DFT results

Task: estimate the r2SCAN result for MoVSi2 [P2/m, #10].
Answer: density 6.234 g/cm³, mean distance to the nearest neighbour 2.486 Å, lattice constant a 2.746 Å, lattice constant b 3.762 Å, lattice constant c 5.376 Å and β of the conventional cell 103.1 °

Q: What does PBEsol give for Lu3SeP2 [Immm]?
A: The density is 8.930 g/cm³, the mean distance to the nearest neighbour is 2.697 Å, the lattice constant a is 3.869 Å, the lattice constant b is 5.484 Å, the lattice constant c is 11.67 Å and the mean distance from the Lu site to its 6 nearest neighbours is 2.744 Å.

Q: What does r2SCAN give for Na2ZnSiS4 [I-4, #82]?
A: The density is 2.523 g/cm³, the mean distance to the nearest neighbour is 2.323 Å, the lattice constant a is 6.283 Å, the lattice constant c is 8.926 Å and the mean distance from the S site to its 2 nearest neighbours is 2.232 Å.

Task: estimate the r2SCAN result for NaAgCdSnO4 [I-4, #82].
Answer: density 5.506 g/cm³, mean distance to the nearest neighbour 2.081 Å, lattice constant a 4.923 Å, lattice constant c 10.60 Å and mean distance from the Sn site to its 4 nearest neighbours 1.966 Å